Calculated properties

* Re (10-10)–1L Bi2Te3 interface: r2SCAN+rVV10 with HSE06 band edges (remark: the sheet didn't stay whole; this method failed a lab check: a barrier's change between two contacts, against spectra) electron barrier -0.676 eV, hole barrier 1.114 eV
* ZnGa2SeS3 (P1): r²SCAN rms displacement along one axis at 0 K (Zn) 0.048 Å, rms displacement along one axis at 0 K (Ga) 0.043 Å, rms displacement along one axis at 0 K (Se) 0.042 Å, rms displacement along one axis at 0 K (S) 0.051 Å
* SrCu2GeSe4 (Ama2): r²SCAN rms displacement along one axis at 0 K (Sr) 0.048 Å, rms displacement along one axis at 0 K (Cu) 0.053 Å, rms displacement along one axis at 0 K (Ge) 0.041 Å, rms displacement along one axis at 0 K (Se) 0.044 Å
* Sc6MnP2 (P-62m): r²SCAN Curie temperature 632 K, mean field temperature 806 K, Curie Weiss temperature 806 K, magnon bandwidth 216 meV, spin wave stiffness 1920 meV Å², exchange stiffness 6.6 pJ/m
* BaAuGe2 (Cmcm): r²SCAN quadrupole coupling size (Au) 566 MHz, highest NQR line (Au) 296 MHz
* Hf2N2S (Immm), conduction electrons: HSE06 + SOC Seebeck coefficient at 600 K (doping 1e+18 per cm³) -650 μV/K, Seebeck coefficient at 600 K (doping 1e+19 per cm³) -452 μV/K, Seebeck coefficient at 600 K (doping 1e+20 per cm³) -263 μV/K, Seebeck coefficient at 600 K (doping 1e+21 per cm³) -121 μV/K
* Ba4PtAu (P4/mmm): r²SCAN field gradient Vzz (Pt) -1.81 ×10²¹ V/m², field gradient's asymmetry (Pt) 0.00
* Sc3MnCo2 (P4/mmm): r²SCAN mean Bader basin volume (Sc) 11.4 Å³, mean Bader basin volume (Mn) 24.6 Å³, mean Bader basin volume (Co) 21.6 Å³
* Ca4NiO6 (R-3c), O vacancy: r2SCAN with HSE06 band edges zero phonon line (hole capture at charge 0) 1.80 eV, relaxation energy (hole capture at charge 0) 0.85 eV, mean phonon energy (hole capture at charge 0) 33 meV, lower bound on the Huang Rhys factor (hole capture at charge 0) 25.5, classical barrier to nonradiative capture (hole capture at charge 0) 0.27 eV, emission peak if radiative (hole capture at charge 0) 0.95 eV
* Yb2IrGe2 (C2/m), Ir-193 Moessbauer spectrometry: r²SCAN quadrupole splitting (Ir) 2.86 mm/s, field gradient Vzz (Ir) 17.9 ×10²¹ V/m², field gradient's asymmetry (Ir) 0.46
* Tl2CuAuCl6 (I4/mmm): r2SCAN+rVV10 shifted to the HSE06 gap direct absorption at 589 nm 36 per μm
* La4Ni (I4/m): r²SCAN highest NQR line (Ni) 2.29 MHz
* Ca3N2 (R-3c): HSE06 + SOC undoped Seebeck coefficient (900 K) -762 μV/K
* iron-cobalt-tantalum-boron glass (38 at.% Fe, 20 at.% Co, 13 at.% Ta and 29 at.% B): r²SCAN (remark: a learned potential made the glass; the density missed its lab check) mean coordination by solid-angle shells 11.860, mean bond length by solid-angle shells 2.459 Å
* C12H44Cl2MnN8O10 (P-1): r2SCAN + SOC magnetic anisotropy energy 0.0017 meV per magnetic atom
* C6H4Cl2N2NiO (P2/c), at 300 K: r2SCAN+rVV10 lattice thermal conductivity within one 100 nm grain (a) 3.4 W/(m K), lattice thermal conductivity within one 100 nm grain (b) 0.70 W/(m K), lattice thermal conductivity within one 100 nm grain (c) 1.8 W/(m K)